First-principles data

Compound & System & Method & Remark & Fermi-contact term A$_{iso}$ for Ga-69, atom of highest spin density, q = -2 [MHz] \\
\hline
N vacancy with added H and F near the interface of Al2O3 on GaN(0001) & Ga-face GaN(0001)/Al$_{2}$O$_{3}$, interface no. 1, 1.5 Å on the GaN side & hybrid DFT (HSE06) & one site in one model; this method missed its lab check & 1327.7 \\